According to r²SCAN on r²SCAN+rVV10 geometries, a C atom (in a molecule with no bond to the surface; bonded to H and 2 C; one of 5 alike) of intact adsorbed PhSH on α-cristobalite SiO2 (101) with silanol number α_OH = 4.9 nm⁻² (single silanols) (adsorbate coverage of 0.61 per nm²) has a net Bader charge of the carbon atom in the ground state of -0.01 e, a final-state Bader charge of C, including the core-hole charge of -1.22 e, an increase in the adsorbate's Bader electron population with the core hole (an overestimate of the charge transfer) of 0.07 and a spread of the C 1s initial-state shifts across like atoms (highest minus lowest) of 0.30 eV.